r2SCAN meta-GGA predicts that the bcc Mo(110) / 3 atomic planes of Ta-terminated rock-salt TaN(111) / hcp Ru(0001) junction (listed from the bottom up, matched at 10:9:12 surface cells, strained by up to 2.5%, each crystal's close-packed rows turned from the last one's by 0° then 29°) (remark: an idealized interface) has a lower molybdenum net Bader charge per unit area of -2.0 e/nm², a total Bader net charge of the TaN divided by cross-sectional area of 7.7 e/nm² and a Bader charge per area on the upper Ru (positive = electron loss) of -5.7 e/nm². r2SCAN meta-GGA predicts that the bcc Mo(110)/TiN(111)/bcc Mo(110) junction with 15 atomic layers of N-terminated rock-salt TiN (listed from the bottom up, matched at 10:9:10 surface cells, strained by up to 0.9%, close-packed rows parallel) (remark: an idealized interface) has a lower molybdenum net Bader charge per unit area of 9.8 e/nm², a total Bader net charge of the TiN divided by cross-sectional area of -19.6 e/nm² and a Bader charge per area on the upper Mo (positive = electron loss) of 9.8 e/nm². r2SCAN meta-GGA predicts that the bcc Mo(110) / Si-terminated fluorite NiSi2(111) junction (listed from the bottom up, matched at 15:8 surface cells, strained by up to 1.7%, each crystal's close-packed rows turned from the last one's by 5°) (remark: an idealized interface) has a lower molybdenum net Bader charge per unit area of 2.1 e/nm² and a net charge per unit area of the upper NiSi₂ from Bader analysis of -2.1 e/nm². r2SCAN meta-GGA gives the bcc Mo(110) / D022 Al3Ta(112) junction (listed from the bottom up, matched at 12:3 surface cells, strained by up to 1%, close-packed rows parallel) (remark: an idealized interface) a lower molybdenum net Bader charge per unit area of -3.7 e/nm² and a net charge per unit area of the upper Al₃Ta from Bader analysis of 3.7 e/nm². r2SCAN meta-GGA predicts that the bcc Mo(110) / P-3m1 Pt2Al3(11-20) junction (listed from the bottom up, matched at 11:2 surface cells, strained by up to 0.6%, each crystal's close-packed rows turned from the last one's by 9°) (remark: an idealized interface) has a lower molybdenum net Bader charge per unit area of -0.2 e/nm² and a net charge per unit area of the upper Pt₂Al₃ from Bader analysis of 0.2 e/nm². r2SCAN meta-GGA gives the Mo/W₂B/Mo sandwich with bcc (110) leads and ~10 Å of melt-quenched W₂B (the lowest in energy of 3 small samples, listed from the bottom up, close-packed rows parallel) (remark: a learned potential made the glass) a lower molybdenum net Bader charge per unit area of 1.5 e/nm², a total Bader net charge of the W₂B divided by cross-sectional area of -4.0 e/nm² and a Bader charge per area on the upper Mo (positive = electron loss) of 2.6 e/nm². r2SCAN meta-GGA predicts that the Mo/W₂N/Mo sandwich with bcc (110) leads and ~10 Å of melt-quenched W₂N (the lowest in energy of 3 small samples, listed from the bottom up, close-packed rows parallel) (remark: a learned potential made the glass; the film has reacted with the leads) has a lower molybdenum net Bader charge per unit area of 5.0 e/nm², a total Bader net charge of the W₂N divided by cross-sectional area of -8.7 e/nm² and a Bader charge per area on the upper Mo (positive = electron loss) of 3.7 e/nm².